We ran GW (G₀W₀@r2SCAN) on BaF5KMg (space group P4/nmm) (start: r²SCAN) and found that its theoretical E_gap is 10.1 eV.

We ran r2SCAN+rVV10 on thallium(I) telluride (space group R-3m) and found that its bulk modulus is 18 GPa.

We ran HSE06+D3 on magnesium hydrogen sulfate (space group C2/c) and found that its mean atomic volume is 12 A^3/atom.

We ran PBEsol on AcEuO3 (space group Pnma) and found that its non-f band gap (PBEsol, valence from the Hubbard-I limit) is 3.8 eV.

When ordered Hg0.5Cd0.5Se (space group P2_12_12_1) is calculated with r2SCAN+rVV10, the bulk modulus is 22 GPa.

When ThPtGe (space group P63/mmc) is calculated with r2SCAN, the mean atomic volume is 22 A^3/atom.

We ran r2SCAN+rVV10 on copper iron selenide (space group I-42d) and found that its net magnetic moment μ is 0.0 μ_B/atom.

When B3IrS3 (space group R-3) is calculated with r2SCAN, the enthalpy of formation is -0.2 eV atom⁻¹.

When CrF6Mn (space group R-3) is calculated with r2SCAN, the ρ is 3.86 g cm⁻³, the ΔE vs. competing phases is 29 meV atom⁻¹ and the E_coh is 4.44 eV atom⁻¹.

We ran r2SCAN+U on Co2O3 (space group R-3) and found that its mean atomic volume is 9 A^3/atom.

When SiV2 (space group Pnma) is calculated with r2SCAN, the shear modulus of elasticity is 115 GPa and the Young's modulus E is 290 GPa.

When Cr2FO3 (space group Cmcm) is calculated with r2SCAN+U, the enthalpy of formation is -2.3 eV atom⁻¹.

We ran r2SCAN on CuDy2RbSe4 (space group Cmcm) (remark: 4f moments left out) and found that its net magnetic moment μ is 0.0 μ_B/atom.

When AgAuBi2Se4 (space group C2/c) is calculated with r2SCAN+rVV10, the net magnetic moment μ is 0.0 μ_B/atom.

When LaMg3P3 (space group P-31m) is calculated with r2SCAN, the net magnetic moment μ is 0.0 μ_B/atom.

When Ga3Os7Ta2Zr2 (space group R-3m) is calculated with r2SCAN, the theoretical E_gap is 0.0 eV.